Computed values

* SiOCH model surface of methylated a-SiO2 (2.8 Si-CH3/nm², 1.4 OH/nm²), HfCl4 adsorbed on a full inhibitor layer of bis(dimethylamino)dimethylsilane (bound by SiMe2(NMe2)2 + H* → SiC4H12N* + C2H7N; 0.7 per nm²), 1.45 nm² cell: transition-state theory on optB88-vdW//r2SCAN+rVV10 (remark: not checked against measurements; one patch of a glass that a learned potential made; the slab may have a lower form; with estimated vibrations) Ea(molecular desorption, 250 °C) in the Arrhenius rate law 0.54 eV, log10 k_des (k_des in s⁻¹) for desorption of the intact molecule at 150 °C 10.0, log10 k_des (k_des in s⁻¹) for desorption of the intact molecule at 250 °C 11.3, log10 k_des (k_des in s⁻¹) for desorption of the intact molecule at 350 °C 12.1
* an O vacancy near the interface of Hf0.5Zr0.5O2/SiO2 on Si(001), 2.6 Å into the amorphous SiO2 from interface 3, the second interface of SiO2 with Hf0.5Zr0.5O2, at a site bonded to 1 Hf + 1 Si: TASK (remark: one site in one model; the same calculation in HSE06 missed its lab check) effective correlation energy U (negative for negative-U behavior), charge state +1 0.11 eV
* WO3 (tungsten oxide) (#14), point defect P_O, on the 4e site with 2 W neighbours at a mean 1.97 Å: DD-RSH-CAM (remark: this charge state isn't settled) dNN(P–O) at q = +3 1.63 angstrom, distance of the P atom from the lattice site, charge +3 1.66 angstrom, dNN(P–O) at q = +2 1.63 angstrom, distance of the P atom from the lattice site, charge +2 1.69 angstrom
* a-InGaZnO (In:Ga:Zn = 2:1:1), In atom (bonded to 5 O; 3.18 Å from the defect) at interstitial H (charge +1; as a hydroxyl; nearest metals Zn at 2.5 Å, In at 2.7 Å, In at 2.8 Å, In at 3.2 Å and In at 3.2 Å): DFT-r2SCAN (remark: not checked against measurements; a learned potential made the glass; without the cell's charged background, about 0.2 eV higher per unit of positive charge; with the core hole its sign may differ) initial-state In 1s core-level shift (CLS) from the mean In binding energy in the defect-free film -0.07 eV, In 1s binding energy shift in the initial-state approximation, relative to the same atom without the defect 0.04 eV
* Ta (#229), freestanding 1.16 nm thick membrane with (100) surface orientation, made, 7 atomic layers, 300 K, current along [011]: PBEsol + non-self-consistent spin-orbit coupling on rescaled r2SCAN geometries (remark: not checked against measurements) ballistic electrical conductance per unit transverse length 15.4 G₀/nm, ballistic conductance per unit cross-sectional area 1.04 ×10¹⁵ S/m², specific ballistic conductance (G/A) divided by its bulk value 0.577, conductivity ratio σ/σ_bulk assuming equal, constant relaxation times 0.432
* the gas-phase dissociation GeCl3(NH2) → GeCl2(NH2) + Cl: PBE0-D3(BJ)//ωB97X-D3(BJ) (remark: not checked against measurements) 0 K bond dissociation energy 3.79 eV
* zinc-blende SiGe (#216), C_Si–v_Si pair, an ordered alloy, charge -1, spin 1/2, about Cs symmetry, nucleus: Si with 4 Ge at 2.40 to 2.41 Å, 2.41 Å from the atom with the most spin, mean of 2 alike: DD-PBE0 on HSE06 geometries (remark: the ground state is unsure; may be spin-contaminated) ∫(ρ↑ − ρ↓) dV over the atom's Voronoi cell 0.050 electrons
* perovskite SrTiO3 supercell of 4 formula units with 1 Ti replaced by Ga and 1 H added interstitially, lowest arrangement found, stress-free, space group Pm: r2SCAN+rVV10 (remark: not checked against measurements) largest oxygen shift from the ideal position 0.41 angstrom, average bond length at the H sites 0.975 angstrom, minimum first-shell bond length R_min of H 0.975 angstrom, effective number of nearest neighbors around H 1